| Crystal | Case | Theory | Remark | Energy cost of removal at the easiest site found, with any ligands abstracted from the surface [eV] |
|---|---|---|---|---|
| fluorinated m-HfO2(001), 7.6 bridging F nm⁻², after an uptake of 5.7 HF nm⁻² | removal of one surface atom as H2O(g), 1.05 nm² supercell | HSE06//r2SCAN+rVV10 | not checked against measurements; a rebuilt layer, which a real surface needn't reach; an upper bound; the starting surface has a lower form | 0.74 |